Computed values

We ran MACE-MPA-0 (machine-learned potential) on Mg6S5Te (P3m1) and found that its elastic constant C44 is 14.23 GPa, its Poisson's ratio (Hill average) is 0.358, its longitudinal speed of sound in a polycrystal is 5.368 km/s, its transverse speed of sound in a polycrystal is 2.526 km/s and its elastic Debye temperature is 289.7 K. When orthorhombic strontium zinc oxide (SrZnO2) (#62) is calculated with DFT (r2SCAN), the formation energy is -2.3 eV per atom. We ran DFT (r2SCAN) on a sheet of SnTe and found that its ionization potential is 4.3 eV. We ran PW91 on trigonal KErH2 (#164) and found that its net magnetic moment is 0.8 μB per atom. When cubic cadmium sulfide (CdS) (#216) (using the CdSe cell parameters) is calculated with RPBE (remark: without LO-TO splitting), the highest zone-center phonon frequency is 155 cm⁻¹. Measurements on unstrained CdS (wurtzite, P63mc) find a zone-centre TO phonon of 235 cm⁻¹ (E1 (E perpendicular to c)). When cubic TiGe (#216) (using the SnGe cell parameters) is calculated with DFT-PBE, the mean distance to the nearest neighbour is 2.693 Å and the mean distance from the Ti site to its 4 nearest neighbours is 2.693 Å. When hexagonal MoSSe (#187) is calculated with GFN1-xTB (tight binding) (remark: doubtful: it relaxed to a cell whose proportions differ from the given one's by over 8%), the energy relative to the P3m1 order is -7.654 meV/atom. When MgS (P63mc) is calculated with DFT (r2SCAN), the calculated band gap is 4.2 eV.